Simulation summary

Compound	Case	Functional	Remark	Core-level Pt 4f7/2 binding energy (from the Fermi level, calibrated to one measured line) [eV]	Core-level Pt 4f7/2 binding-energy shift (relative to the substrate's own line) [eV]
bare Pt(111)	surface Pt atom (bonded to 9 Pt, and to O of the adsorbate; 0.1 Å above the adsorbate-free surface's top heavy atom; one of 3 alike) beside reacted H2O2 (split into 2 × OH (on Pt)), coverage 0.94 per nm²	PBEsol ΔSCF on r2SCAN+rVV10 geometries	other products may be lower	71.17	0.11